Simulation summary

crystal, symmetry, case, theory, quadrupole coupling eQVzz/h of ⁶⁹Ga [MHz], field-gradient asymmetry η, net spin on the atom (in its Voronoi cell) [electrons], net s spin on the atom (in its PAW sphere) [electrons], net p spin on the atom (in its PAW sphere) [electrons]
wurtzite GaN, P63mc, "Sc on Ga's site next to interstitial N, charge 0, spin 1/2, about C1 symmetry, nucleus: Ga with 4 N at 1.91 to 1.96 Å, 4.39 Å from the atom with the most spin", HSE06, 7.49, 0.37, 0.002, 0.001, 0.002